Calculated properties

| compound | space group | functional | result |
|---|---|---|---|
| YCoRu₂Ga₄ | R3̄m | r²SCAN | elastic constant (C11) 259 GPa; elastic constant (C12) 115 GPa; elastic constant (C13) 74.9 GPa; elastic constant (C33) 142 GPa; elastic constant (C44) 66.0 GPa; elastic constant (C14) -37.7 GPa |
| Fe₂Mo₂O₇(SeO₃)₂·H₂O | C2/c | r²SCAN+U | elastic constant (C44) 27.8 GPa; elastic constant (C55) 40.4 GPa; elastic constant (C66) 16.6 GPa; elastic constant (C15) 1.5 GPa; elastic constant (C25) 3.4 GPa; elastic constant (C35) 14.5 GPa |
| La₂MgZrO₆ | P2₁/c | r²SCAN | elastic constant (C11) 272 GPa; elastic constant (C12) 103 GPa; elastic constant (C13) 106 GPa; elastic constant (C22) 225 GPa; elastic constant (C23) 98.2 GPa; elastic constant (C33) 231 GPa |
| Bi₃CuO₆ | P2/m | r²SCAN | elastic constant (C46) -0.3 GPa |